{"formula": "TaNb6In", "sg": "#200", "case": "germanium substitutional on indium, 1 in 4", "xc": "HSE06", "D(E) averaged from about 0.4 eV below to about 0.4 eV above E_F [states/eV per atom]": 0.691}
{"formula": "Pt6SnPb", "sg": "#123", "xc": "vdW-DF2", "D(E) averaged from about 0.4 eV below to about 0.4 eV above E_F [states/eV per atom]": 0.456, "Pt3Sn–Pt3Pb mixing energy (Pm-3m endmembers as reference) [meV/atom]": 0.808}
{"formula": "IrCoNi4Al6", "sg": "#42", "case": "zinc substitutional on aluminum (next to 6 Al, 2 Co, 2 Ir and 4 Ni), 1 in 12", "xc": "PBEsol", "remark": "doubtful: it relaxed to a cell whose proportions differ from the given one's by over 8%", "D(E) averaged from about 0.4 eV below to about 0.4 eV above E_F [states/eV per atom]": 0.483}
{"formula": "TaSn3S4Se4", "sg": "#10", "case": "iodine substitutional on selenium (next to 3 Sn), 1 in 8", "xc": "GAM", "D(E) averaged from about 0.4 eV below to about 0.4 eV above E_F [states/eV per atom]": 0.275}
{"formula": "MnPd4Pt", "sg": "#12", "xc": "r2SCAN", "remark": "not the ground state", "D(E) averaged from about 0.4 eV below to about 0.4 eV above E_F [states/eV per atom]": 0.947, "spin polarisation of the electronic states near the Fermi level [%]": -2.00, "G_Hill [GPa]": 61.34, "polycrystalline Young's modulus (Hill) [GPa]": 165.4, "largest on-site spin moment [μ_B]": 4.307, "MnPt5–MnPd5 mixing energy (C2/m endmembers as reference) [meV/atom]": -18.16}
{"formula": "SrScP", "sg": "#129", "xc": "r2SCAN", "D(E) averaged from about 0.4 eV below to about 0.4 eV above E_F [states/eV per atom]": 0.768}
{"formula": "FeRh2Pt", "sg": "#123", "case": "neutral iron-on-platinum antisite, 32-atom cell", "xc": "r2SCAN", "D(E) averaged from about 0.4 eV below to about 0.4 eV above E_F [states/eV per atom]": 0.772, "spin polarisation of the electronic states near the Fermi level [%]": 3.31, "net μ_spin per cell [μ_B]": 37.49, "largest on-site spin moment [μ_B]": 3.448}
{"formula": "La3NPBi", "sg": "#11", "case": "neutral phosphorus vacancy, 24-atom cell", "xc": "LDA", "D(E) averaged from about 0.4 eV below to about 0.4 eV above E_F [states/eV per atom]": 0.396}
{"formula": "HfRh6Ge3P", "sg": "#187", "case": "arsenic substitutional on germanium, 1 in 9", "xc": "TM", "D(E) averaged from about 0.4 eV below to about 0.4 eV above E_F [states/eV per atom]": 0.482}
{"formula": "Y3Au2Al3", "sg": "#157", "case": "palladium substitutional on gold, 1 in 6", "xc": "HSE06", "D(E) averaged from about 0.4 eV below to about 0.4 eV above E_F [states/eV per atom]": 0.472}
{"formula": "Ba3Sn2BiO9", "sg": "#164", "case": "neutral tin vacancy, 30-atom cell", "xc": "HSE06", "remark": "doubtful: a missing or small moment may come from starting with too little spin, or none", "D(E) averaged from about 0.4 eV below to about 0.4 eV above E_F [states/eV per atom]": 0.323}
{"formula": "PdSnF6", "sg": "P-31c", "case": "Cr substituting for Pd, 1 in 6", "xc": "r2SCAN", "D(E) averaged from about 0.4 eV below to about 0.4 eV above E_F [states/eV per atom]": 0.200, "spin polarisation of the electronic states near the Fermi level [%]": -100, "largest on-site spin moment [μ_B]": 2.605}
{"formula": "Ta3Pd", "sg": "Pm-3n", "xc": "vdW-DF-cx", "remark": "doubtful: the average over energy may be far from the value at the Fermi level itself, and can even change the other way", "D(E) averaged from about 0.4 eV below to about 0.4 eV above E_F [states/eV per atom]": 0.990}
{"formula": "La5AuSn2", "sg": "Pbam", "case": "As substituting for Sn, 1 in 8", "xc": "HSE06", "D(E) averaged from about 0.4 eV below to about 0.4 eV above E_F [states/eV per atom]": 0.736}
{"formula": "Mg9LaSc2", "sg": "C2/m", "case": "Ti substituting for Sc, 1 in 6", "xc": "LDA", "D(E) averaged from about 0.4 eV below to about 0.4 eV above E_F [states/eV per atom]": 0.848, "spin polarisation of the electronic states near the Fermi level [%]": 3.67, "net μ_spin per cell [μ_B]": 2.975, "largest on-site spin moment [μ_B]": 2.053}
{"formula": "SrPd4Ag", "sg": "#216", "xc": "r2SCAN+SOC", "D(E) averaged from about 0.4 eV below to about 0.4 eV above E_F [states/eV per atom]": 0.574}